Computed values

At the HSE level, Co4Al3Ti [Im-3m] shows a computed band gap of 0.00 eV. At the HSE03 level, Al2InBN4 [P-42m] (+1% biaxial strain parallel to (001)) shows a computed band gap of 2.97 eV.